B2 YAl by HSE06 (remark: doubtful: it includes the strain energy of another functional's geometry) => E_form -0.5 eV atom⁻¹
Y2AlN3 (C2/m) by PBEsol => E_form -1.5 eV atom⁻¹
Ba2SrAg (Pnma, no. 62) by PBEsol => E_form -0.1 eV atom⁻¹
Rb4TeSSe4 (Cm, no. 8) by PBEsol+D3(BJ) (remark: doubtful: it includes the strain energy of another functional's geometry) => E_form -0.8 eV atom⁻¹
Ga2Al2B2AsP5 (C2) by r²SCAN => E_form -0.3 eV atom⁻¹
Cs4Pb2Cl4I3Br (Amm2, no. 38) by LAK (remark: doubtful: it includes the strain energy of another functional's geometry) => E_form -1.8 eV atom⁻¹
Sr2ScBiO6 (P21/c, no. 14) by r²SCAN => E_form -2.7 eV atom⁻¹
Ta11NbSe48I4 (P2) by PET-OMat-S (machine-learned potential) => E_form -0.5 eV atom⁻¹